First-principles data

InBiTl2I6 (#146)
functional: r²SCAN+rVV10
average volume of thallium atoms by Bader partitioning: 35.5 Å3
average volume of bismuth atoms by Bader partitioning: 24.8 Å3
average volume of indium atoms by Bader partitioning: 28.8 Å3
average volume of iodine atoms by Bader partitioning: 52.0 Å3